1. molybdenum incorporated at one Al lattice site 2.9 Å beneath the NiAl(100) surface (Al-terminated): rev-vdW-DF2 (remark: this method missed its lab check on pure metals) segregation energy (from the like site 5.7 Å deep, negative if this site is favored) -0.23 eV
2. O vacancy near the amorphous La₂O₃/amorphous HfO₂ interface, 5.2 Å into the amorphous HfO2 from interface 2, at a site bonded to 3 Hf: hybrid DFT (HSE06) (remark: one site in one model) net spin moment (charge state +1) 1 μB, shortest distance across the vacancy, Hf-Hf (charge state +1) 3.37 Å, largest Hirshfeld spin of one atom, on Hf (charge state +1) 0.33 μB
3. Si2N2O (Cmc21), Cu on Si's site, net spin 4 μB at charge +1 and 3 μB at charge 0: DD-r²SCAN (remark: such values missed their lab check) relaxation energy (charge +1, from the geometry of charge 0) 0.94 eV, Huang Rhys factor (charge +1, from the geometry of charge 0) 15, effective phonon energy (charge +1, along the +1/0 configuration coordinate) 53 meV, relaxation energy (charge 0, from the geometry of charge +1) 1.00 eV, Huang Rhys factor (charge 0, from the geometry of charge +1) 14, effective phonon energy (charge 0, along the +1/0 configuration coordinate) 60 meV
4. interstitial hydrogen near the interfaces of a HfO₂/SiO₂ bilayer dielectric on Si(001), 4.8 Å into the amorphous HfO2 from interface 2, the first interface of SiO2 with HfO2, bonded to 1 O at charge +1, bonded to 3 Hf at charge -1: HISS (remark: one site in one model; shallow levels aren't counted) stable charge with the Fermi level at the VBM of Si 1 e, stable charge with the Fermi level at the CBM of Si -1 e
5. (0001)-oriented SiC surface (P6₃mc, hexagonal), wurtzite structure, 20.2 Å slab, relaxed in the 1×1 cell, cut between atomic planes 1.90 Å apart, with Si outermost on one side and C on the other, on the side cut with Si outermost, for the outermost Si atom: DFT (r2SCAN) (remark: may depend on the slab's thickness) outward displacement from the bulk site 0.00 Å, lateral displacement from the bulk site 0.00 Å, Bader charge 2.07 e, shortest Si-C distance 1.878 Å, atomic magnetic moment 0.28 μB
6. adsorbate-free rutile-type GeO₂(110), ordered monolayer of the alcohol C10H5F17O (R-OH → RO* + H*, R = 1H,1H,2H,2H-perfluorodecyl, H* on a surface anion), 2.8 molecules per nm², 1 per cell: rev-vdW-DF2 (remark: sensitive to the slab's thickness) number of gauche bonds in the tails 0 per cell, mean number of bonds to the surface 1 per molecule, bond length from the molecule's O to the surface's Ge 1.87 Å
7. F-43m InAs host with yttrium incorporated at 1.56% of the indium lattice positions (2.8×10²⁰ cm⁻³), periodic array of neutral dopants, at the undoped r2SCAN+rVV10 lattice, no spin-orbit coupling: LAK on r²SCAN geometries (remark: the same calculation in HSE06 missed its lab check) calculated change in the band gap on doping (between the host-like band edges) 0.068 eV
8. As vacancy near the heterointerface of In₀.₅Al₀.₅As grown pseudomorphically on In₀.₅Ga₀.₅As(001), 9.5 Å into the In0.5Ga0.5As from interface 2, at a site bonded to 2 Ga + 2 In: hybrid DFT (HSE06) (remark: one site in one model; the defect moves or rebonds away from this site; not converged with the cell's size; this method missed its lab check) effective correlation energy U (charge -2) -0.18 eV
9. adsorbate-free α-Al₂O₃(0001), band of the antisymmetric C-H stretch of CH3 bonded to Si (5 modes per cell) at the reacting site after the step SiMe3Cl → SiMe3* + Cl*, 1.4 nm² cell: DFT (PBEsol) (remark: such values missed their lab check in r2SCAN+rVV10; other bonds also changed, which the equation doesn't show; the product may have lower forms) harmonic wavenumber (intensity-weighted mean) 3039 cm-1
10. GaSb (F-43m, cubic), interstitial copper at the 90° Shockley partial with an antimony core, Burgers vector 1/6⟨112⟩, line along ⟨110⟩, glide plane (111), core structure: glide set, with the double-period reconstruction, one defect per 17.3 Å of line: HSE06 on r²SCAN geometries (remark: the same calculation in r2SCAN missed its lab check in Si; the core shifts or is rebuilt, so it depends on the defects' spacing; includes the potential of a charged line, which depends on the cell; an electronic state is unsure) binding energy to the dislocation (positive if they attract, Fermi level at mid-gap, charge -3 at the core and +1 in the bulk) 0.76 eV
11. clean (-111)-oriented monoclinic ZrO₂ surface, Ti atom (in C9H21O3Ti; bonded to 3 O, and to 2 O of the surface) of reacted Ti(OiPr)4 (split into C9H21O3Ti (on O and Zr) and C3H7O (on Zr)), coverage 0.56 per nm²: HSE06 ΔSCF on r²SCAN+rVV10 geometries (remark: its lab check passed, but had no case like this; its calibration, in a metal, may not carry over; other products may be lower; less sure, as electrons probably drifted into a level that the hole pulls down; less sure for a transition metal in a compound) core-level Ti 2p3/2 binding energy (from the vacuum level of the adsorbate-free surface, calibrated to one measured line) 462.87 eV
12. α-cristobalite SiO₂(101) surface with 4.9 single silanol groups per nm², band of the O-H stretch of weakly hydrogen-bonded OH bonded to Si (one mode per cell) at the reacting site after the step O-HfCl3* + glycol → O-HfCl2(OCH2CH2OH)* + HCl (earlier: HfCl4 binds at O-H and loses Cl as HCl), 1.6 nm² cell: DFT (PBEsol) (remark: not checked against measurements; another conformer than in r2SCAN+rVV10; the product may have lower forms; rough, from few k-points) infrared intensity (per cell, summed over both in-plane directions) 320 km/mol
13. Mo(N(CH₃)₂)4 adsorbed on O-precovered Mo(321) (10.8 O/nm²), 1.67 nm² cell: rev-vdW-DF2 (remark: the layer rearranges into a higher form than its reference, and a lower one may exist) shortest bond from adsorbate Mo to surface Mo 2.69 Å, shortest bond from adsorbate N to surface Mo 2.17 Å, longest Mo-N bond length within the adsorbate 2.14 Å, longest C-N bond length within the adsorbate 1.49 Å
14. single Ta atom adsorbed on Rh(111) at a biaxial strain of −3%: r²SCAN+rVV10 (remark: not checked against measurements; the slab's magnetism may be an artefact) hopping diffusion barrier in the easiest direction 0.329 eV
15. amorphous In-Zn oxide (In:Zn = 5:1), O atom (neighbours Zn at 1.88 Å (which has 4 O), In at 2.02 Å (5 O), In at 2.08 Å (6 O); 3.49 Å from the defect) at an O vacancy (charge +2; the missing O was bonded to 4 In; nearest metals In at 2.3 Å, In at 2.7 Å, In at 2.7 Å, In at 2.9 Å and In at 3.5 Å): r²SCAN with half a core hole (remark: such values missed their lab check; a learned potential made the glass; includes a lasting rearrangement of the glass) shift of the onset of the O K-edge absorption (relative to the same atom without the defect) -0.16 eV, shift of the centroid of the O K-edge absorption (relative to the same atom without the defect) 0.11 eV
16. In-Ga-O in the amorphous phase (In:Ga at. ratio 2:1), O atom (bonded to 2 In and 1 Ga; to 3 In and 1 Ga without the defect; 2.79 Å from the defect) at an O vacancy (charge +2; the missing O was bonded to 4 In; nearest metals In at 2.3 Å, In at 2.3 Å, In at 2.5 Å, In at 2.7 Å and Ga at 3.8 Å): HSE06 on r²SCAN geometries (remark: such values missed their lab check; a learned potential made the glass; the sign means little, as η is near 1) quadrupole coupling C_Q of ¹⁷O 4.44 MHz
17. CdS (P6₃mc, hexagonal), wurtzite structure, in shear on (0001) along [2-1-10], other stresses relaxed: DFT (r2SCAN) true shear stress (at 1.4% shear strain) 0.21 GPa, true shear stress (at 3.5% shear strain) 0.52 GPa, true shear stress (at 7% shear strain) 1.02 GPa, true shear stress (at 10.5% shear strain) 1.48 GPa, true shear stress (at 14% shear strain) 1.89 GPa, true shear stress (at 17.5% shear strain) 2.24 GPa
18. the reaction Ru(acac)2(CO)2* → Ru(acac)2(CO)* + CO* on Ru(10-15) precovered with 8.9 H per nm², 1.69 nm² cell, acac: acetylacetonate: r²SCAN+rVV10//rev-vdW-DF2 (remark: the same calculation in rev-vdW-DF2 missed its lab check on clean surfaces' barriers) activation barrier from the adsorbed reactant 0.04 eV
19. substitutional Hf at the Si site 2.1 Å below the Sc-terminated ScSi(010) surface, axes c < a < b, Hf relaxes off the site: rev-vdW-DF2 (remark: a host atom moved far off its site) height of Hf above the clean surface's top atoms -1.46 Å, displacement of Hf from the lattice site 0.90 Å, distance from Hf to the nearest Si 2.67 Å, distance from Hf to the nearest Sc 2.81 Å, Bader charge of Hf -0.20 e, largest displacement of a host atom 1.48 Å
20. hydroxylated m-HfO₂(-111) surface (OH coverage: 2.3 nm⁻² terminal, 2.3 nm⁻² bridging), band of the antisymmetric Ga-C stretch of CH2 bonded to C and Ga (one mode per cell) at the reacting site after the step O-H* + GaEt3 → O-GaEt2* + C2H6, 1.3 nm² cell: rev-vdW-DF2 (remark: not checked against measurements; the product may have lower forms) infrared intensity (per cell, field normal to the surface) 2.9 km/mol
21. TiN(111) with a full NH adlayer extending the nitrogen sublattice, surface Ti atom (bonded to 3 N, and to F of the adsorbate; 0.7 Å above the adsorbate-free surface's top heavy atom) beside adsorbed atomic F, coverage 1.08 per nm²: r²SCAN+rVV10 (remark: an idealized termination; a bond of the surface opens) bond length Ti-N 1.91 Å, bond length Ti-F (to the adsorbate) 1.79 Å
22. Cl abstraction by adsorbed Al(N(CH₃)₂)3 from CuCl* to form Al(N(CH₃)₂)3Cl* and Cu* over θ phase CuAl₂(101) terminated by Al and Cu: harmonic transition-state theory on RPBE//rev-vdW-DF2 (remark: the surface itself rearranges) log10 of the forward rate constant in s⁻¹ (200 °C, per site at unit coverages) -1.8, log10 of the forward rate constant in s⁻¹ (300 °C, per site at unit coverages) 0.6, log10 of the forward rate constant in s⁻¹ (400 °C, per site at unit coverages) 2.3, log10 of the backward rate constant in s⁻¹ (300 °C, per site at unit coverages) 4.3
23. SiHI₂ adsorbed on a Co/Si-terminated CoSi(100) slab already carrying 1.3 iPr-amd per nm², 1.56 nm² cell, iPr-amd: N,N'-diisopropylacetamidinate: optB88-vdW//rev-vdW-DF2 (remark: the same calculation in rev-vdW-DF2 missed its lab check on clean surfaces; a bond is so stretched that an adsorbate may be little more than its pieces) formation energy (against HI(g), SiH4(g) and H2(g)) -3.72 eV
24. amorphous In-Zn oxide (In:Zn = 1:2), Zn atom (bonded to 4 O; 3.88 Å from the defect) (the lower in coupling of 2 such) at an O vacancy (charge 0; the missing O was bonded to 4 Zn; nearest metals Zn at 1.6 Å, Zn at 1.7 Å, Zn at 1.8 Å, Zn at 2.4 Å and Zn at 3.4 Å): LAK on r²SCAN geometries (remark: such values missed their lab check; a learned potential made the glass) quadrupole coupling C_Q of ⁶⁷Zn 15.7 MHz
25. HfO₂ in the polar orthorhombic Pca2_1 structure with Al replacing 3.12% and Y replacing 3.12% of the cations, charge-balanced by vacancies on 1.56% of the O sites, stress-free, one quasi-random Hf30AlYO63 cell: DFT (r2SCAN) mean static permittivity (at fixed strain) 21.7, static permittivity along the long axis a (at fixed strain) 18.7, static permittivity along b (at fixed strain) 23.5, static permittivity along the polar axis c (at fixed strain) 23.0
26. clean (100) surface of copper, S atom (in F3S, which has no bond to the surface; bonded to 3 F) of reacted SF6 (split into F3S (with no bond to the surface) and 3 × F (on Cu)), coverage 0.99 per nm²: r²SCAN ΔSCF on r²SCAN+rVV10 geometries (remark: not checked against measurements; other products may be lower; a charge-transfer final state, so the main line may lie higher) core-level S 2p3/2 binding-energy shift (relative to S bonded to 6 F in gaseous SF6, after adding the adsorbate-free surface's work function) -6.85 eV, final-state (screening) part of the S 2p3/2 shift (relative to S bonded to 6 F in gaseous SF6, after adding the adsorbate-free surface's work function) -3.88 eV
27. near-interface Si dangling bond with three O back-bonds at SiO₂/Si-strained Si₀.₇₅Ge₀.₂₅(110), 4.3 Å into the amorphous SiO2 from interface 2, total charge 0, reaction: Si• + HCl → Si-Cl + H: hybrid DFT (HSE06) (remark: one path at one site in one model; an end point may not be fully relaxed; a higher saddle may be missing; not checked against measurements) forward barrier 0.73 eV, reverse barrier 1.59 eV
28. amorphous Hf0.5Zr0.5O2 on amorphous SiO2, Zr atom (bonded to 6 O at 2.03 to 2.44 Å; 2.1 Å from the defect's centre; 4.8 Å into the amorphous Hf0.5Zr0.5O2 from the other interface) at an O vacancy (charge 0; 5.6 Å into the amorphous Hf0.5Zr0.5O2 from the interface) in a stack: HSE06 ΔSCF (remark: atoms' shifts narrowly missed their lab check; one small model of the interface; includes a wider rearrangement of the stack) core-level Zr 3d binding-energy shift (relative to the mean line inside the amorphous Hf0.5Zr0.5O2 without the defect) -1.84 eV
29. F-43m InP host with mercury incorporated at 1.56% of the indium lattice positions (3.1×10²⁰ cm⁻³), periodic array of neutral dopants, at the undoped r2SCAN+rVV10 lattice, no spin-orbit coupling: LAK on r²SCAN geometries (remark: not checked against measurements) Fermi level below the valence band edge 0.097 eV, Fermi level below the conduction band edge 1.621 eV
30. CdTe (F-43m) with P on 6.25% of the Te sites (9.0×10²⁰ cm⁻³), periodic array of neutral dopants, at the undoped r2SCAN+rVV10 lattice, no spin-orbit coupling: LAK on r²SCAN geometries (remark: the same calculation in HSE06 missed its lab check) calculated change in the band gap (undoped host with as many holes in jellium) 0.014 eV, rise of the absorption edge (undoped host with as many holes in jellium) 0.385 eV, optical effective mass (undoped host with as many holes in jellium) 0.649 m_e, unscreened plasma energy (undoped host with as many holes in jellium) 1.39 eV
31. bare MgO(100), Ta atom (bonded to 5 Cl, and to O of the surface) of intact adsorbed TaCl5, coverage 0.71 per nm²: r²SCAN on r²SCAN+rVV10 geometries (remark: a bond of the surface opens) Bader charge of Ta (ground state) 2.62 e
32. In-Ga-O in the amorphous phase (In:Ga at. ratio 1:2), Ga atom (bonded to 6 O; 3.69 Å from the defect) at an O vacancy holding two H (charge 0; as two H on metals; the missing O was bonded to 3 Ga; nearest metals Ga at 1.9 Å, Ga at 2.3 Å, Ga at 2.4 Å, Ga at 2.9 Å and Ga at 3.0 Å): LAK on r²SCAN geometries (remark: such values missed their lab check; a learned potential made the glass) quadrupole coupling C_Q of ⁷¹Ga -6.3 MHz